Calculated properties

With hybrid DFT (HSE06), we obtain for monoclinic MgAgInTe3 (magnesium silver indium telluride) (Cm) an average distance from the In site to its 4 nearest neighbors of 2.817 Å.

Calculations on monoclinic Ga3In3P2Sb4 (Cm) with DFT (r2SCAN) yield an average distance from the In site to its 4 nearest neighbors of 2.729 Å.

With hybrid DFT (HSE06), we obtain for monoclinic In2Hf2O7 (indium hafnium oxide) (C2/m) an average distance from the In site to its 4 nearest neighbors of 2.174 Å.

Calculations on AgCd2InSe4 (Cm) with DFT (r2SCAN) yield an average distance from the In site to its 4 nearest neighbors of 2.633 Å.

With DFT-PBEsol, we obtain for monoclinic GaIn3P3As (Pm) an average distance from the In site to its 4 nearest neighbors of 2.553 Å.

Calculations on monoclinic InSiGe2C3N (Pm) with hybrid DFT (HSE06) yield an average distance from the In site to its 4 nearest neighbors of 2.146 Å.

With DFT (r2SCAN), we obtain for monoclinic MgIn2Se2S2 (C2) an average distance from the In site to its 4 nearest neighbors of 2.543 Å.